First-principles data

Within r2SCAN ΔSCF on r2SCAN+rVV10 geometries, a C atom (bonded to 2 H, C and Al; C-C 1.54 Å, C-Al 1.97 Å) of intact adsorbed AlEt2Cl on (101)-oriented α-cristobalite SiO2 with a single-silanol surface concentration of 4.9 × 10¹⁴ cm⁻² (adsorbed at an areal density of 0.61/nm²) (remark: not checked against measurements) is found to have a core-level C 1s binding-energy shift (relative to C bonded to 2 H, C and Al in gaseous AlEt2Cl) of -0.83 eV, an initial-state part of the C 1s shift (relative to C bonded to 2 H, C and Al in gaseous AlEt2Cl) of -0.14 eV and a final-state (screening) part of the C 1s shift (relative to C bonded to 2 H, C and Al in gaseous AlEt2Cl) of -0.69 eV.

Within r2SCAN ΔSCF on r2SCAN+rVV10 geometries, a C atom (in C9H17N2Zr; bonded to 3 H, N and Zr) of the adsorbed product of the step O-H* + ZrCp(NMe2)3 → O-Zr(C5H5)(NMe2)2* + HNMe2 on hydroxylated (001) surface of monoclinic HfO2 with 7.6 bridging OH groups per nm² (adsorbed at an areal density of 0.95/nm²) (remark: not checked against measurements; the product may have lower forms) is found to have a C 1s core-level shift relative to C bonded to 3 H and N in gas-phase ZrCp(NMe2)3 of 0.20 eV, an initial-state part of the C 1s shift (relative to C bonded to 3 H and N in gaseous ZrCp(NMe2)3) of 1.46 eV and a final-state contribution to the C 1s core-level binding-energy shift relative to C bonded to 3 H and N in gas-phase ZrCp(NMe2)3 of -1.26 eV.